Computed values

r2SCAN shifted to the HSE06 gap predicts that Sc3O4I [Cmcm] has a lowest photon energy with direct absorption coefficient α_dir ≥ 1 μm⁻¹ of 4.98 eV, a calculated absorption edge offset above Eg of 0.24 eV, a lowest photon energy with direct absorption coefficient α_dir ≥ 10 μm⁻¹ of 5.22 eV, an α_direct at λ = 589 nm of 0.00 per μm and an ideal solar conversion efficiency of a 0.5 micron thick PV cell without phonon-assisted absorption of 0.0 %.

r²SCAN predicts that Cu4SrSi2 [#140] has a 400–700 nm absorption cross section per volume of a sphere in water in the small-particle limit of 15 μm²/μm³ and a 700–1350 nm absorption cross section per volume of a sphere in water in the small-particle limit of 10 μm²/μm³.

r2SCAN+rVV10 predicts that C15H13Cl3EuN3O [#2] has a conduction-band density-of-states effective mass of 10 m_0, an effective DOS Nc (T = 300 K) of 8.1e+20 per cm³, a separation between the lowest conduction band and the next one of the same spin of 0.01 eV, an absolute energy difference between the majority- and minority-spin conduction band edges of 2.77 eV, a mh of 3.1 m_0 and a m*_DOS,h of 3.4 m_0.

r2SCAN+rVV10 predicts that AlAgGeSe4 [#82] has a rigidity modulus of 19.1 GPa, a tensile modulus of 49.3 GPa, a Poisson's ratio σ of 0.29, a D_calc of 5.00 g/cm3, a bulk modulus B of 39.4 GPa and a universal anisotropy index A^U of 1.2.